According to r2SCAN, hexagonal Mg₄Pt₂AlSi (P6̄m2, No. 187) has a density of states at the Fermi energy of 0.15 per eV per atom.
According to r2SCAN, monoclinic Ba₈RhPtAu₂ (P2/m, No. 10) has a density of states at the Fermi energy of 0.47 per eV per atom.